First-principles data

Br-covered Si(111) with one adatom bound to each topmost Si, etch step (*Si)3SiBr + HCl(g) → (*Si)2SiBrCl + *SiH (HCl breaking the Si-Si back bond), simulation cell of 1.15 nm²
functional: rev-vdW-DF2//r²SCAN+rVV10
remark: r2SCAN+rVV10 missed its lab check on barriers
activation energy E<sub>a</sub> with respect to the adsorbed reactant state: 3.42 eV
saddle-point energy relative to the separated-reactant asymptote: 3.24 eV
reverse activation energy: 1.37 eV
overall forward barrier (maximum energy rise between any two states in reaction order): 3.42 eV

α-cristobalite SiO2(101) with 4.9 single silanols per nm², reaction O-In(NMe2)2* + H2O → O-In(NMe2)(OH)* + HNMe2 (co-reactant's ligand exchange; following O-H* + In(NMe2)3 → O-In(NMe2)2* + HNMe2; the grafted In is bonded to one O and one OH of the surface), 1.63 nm² cell
functional: HSE06-D3(BJ)//r²SCAN+rVV10
remark: r2SCAN+rVV10 missed its lab check on barriers; a barrierless path may exist; a lower path may exist; the starting surface has a lower form
reaction barrier with respect to the adsorbed initial state: 0.23 eV
saddle-point energy relative to the reactant asymptote: -0.51 eV
reverse barrier height measured from the adsorbed product state: 0.43 eV
effective barrier with desorption included (largest climb from any state to a later one along the reaction path): 0.78 eV

amorphous Si<sub>3</sub>N<sub>4</sub> with 4.3 × 10¹⁴ F/cm² and 4.3 × 10¹⁴ NH/cm², etch step (*N)2(*NH)SiF + H2O(g) → (*N)(*NH)SiF(OH) + *NH (H2O breaking the Si-N back bond (to *N)), Si site, starting coordination 1 F (1.59 Å) + 3 N (1.69, 1.80, 1.84 Å), rupture of the 1.84 Å bond, lateral cell area 1.16 nm²
functional: HSE06-D3(BJ)//r²SCAN+rVV10
remark: r2SCAN+rVV10 missed its lab check on barriers; its edge-sharing tetrahedra may be unusually reactive; one patch of a glass that a learned potential made; one site of one small amorphous model; the surface is metastable, as it has a lower form
activation energy E<sub>a</sub> with respect to the adsorbed reactant state: 1.38 eV
saddle-point energy relative to the separated-reactant asymptote: 0.76 eV
reverse activation energy: 2.73 eV

Ge(100)-(2×1), with one F on each dimer atom, etch step (*Ge)2(*GeF)GeF + H2O(g) → (*Ge)2GeF(OH) + *GeHF (H2O breaking the Ge-Ge dimer bond), 1.28 nm² cell
functional: HSE06-D3(BJ)//r²SCAN+rVV10 with a ωB97M-V cluster correction
remark: r2SCAN+rVV10 missed its lab check on barriers
activation energy E<sub>a</sub> with respect to the adsorbed reactant state: 0.98 eV
saddle-point energy relative to the separated-reactant asymptote: 0.29 eV
reverse activation energy: 1.07 eV

otherwise adsorbate-free AlN(10-10), reaction C2H5* + H* → C2H6(g) (recombinative desorption) at two top atoms that face each other across a trough (Al-C2H5 and N-H), in-plane supercell area of 1.23 nm²
functional: HSE06-D3(BJ)//r²SCAN+rVV10
remark: r2SCAN+rVV10 missed its lab check on barriers; the saddle covers only part of the step
E<sub>a</sub> from the initial state of the path: 1.22 eV
effective barrier with desorption included (largest climb from any state to a later one along the reaction path): 1.30 eV

bare α-Al2O3(0001), etch step PF3(g) → F (on 1 Al) + PF2 (on 1 Al and 1 O), with the surface's Al-O parted (PF3 breaking its P-F bond), 1.37 nm² cell
functional: RPBE//r²SCAN+rVV10
remark: not checked against measurements
activation energy E<sub>a</sub> with respect to the adsorbed reactant state: 0.42 eV
saddle-point energy relative to the separated-reactant asymptote: 0.34 eV
reverse activation energy: 1.59 eV

hydroxylated w-ZnO(10-10) (3.0 terminal OH, 3.0 bridging OH and 3.0 H<sub>2</sub>O per nm²), reaction O-H* + Sn(NMe2)4 → O-Sn(NMe2)3* + HNMe2 (first ligand exchange), A = 1.34 nm² per surface cell
functional: HSE06-D3(BJ)//r²SCAN+rVV10
remark: r2SCAN+rVV10 missed its lab check on barriers; a barrierless path may exist
energy barrier measured from the adsorbed state: 0.00 eV
ΔE<sub>TS</sub> with reactants at infinite separation as reference: -1.22 eV
reverse reaction barrier relative to the adsorbed product state: 0.07 eV
overall reaction barrier, maximum energy rise from any state to a subsequent state, including product desorption: 0.22 eV

otherwise clean Si(111)-(2×2) with adatoms, reaction F* + H* → HF(g) (recombinative desorption) at an adatom and the nearest rest atom (Si-F and Ge-H), A = 1.54 nm² per surface cell
functional: RPBE//r²SCAN+rVV10
remark: r2SCAN+rVV10 missed its lab check on barriers
activation energy: 2.33 eV
reverse reaction barrier relative to the adsorbed product state: 0.50 eV